First-principles data

K4HgP2 in R-3m | r2SCAN+D3 | density ρ: 2.86 g/cm³ | energy above the lowest-energy combination of other phases: -52 meV atom⁻¹